Computed values

| compound | space group | case | theory | Bader charge of the Li atom (defect charge +1) [e] |
|---|---|---|---|---|
| Al3N4Y | No. 8 | interstitial lithium atom (Li_i), ordered phase of the alloy | DFT (r2SCAN) | 0.87 |
| MgSe8Zn7 | No. 216 | interstitial lithium atom (Li_i), ordered phase of the alloy | DFT (r2SCAN) | 0.87 |